First-principles data

Compound, Symmetry, Method, Remark, Energy of mixing from PbO and SrO in the Pbcm structure [meV/atom]
O4PbSr3, "Amm2, No. 38", r²SCAN, doubtful: it includes the strain energy of another functional's geometry, 8.724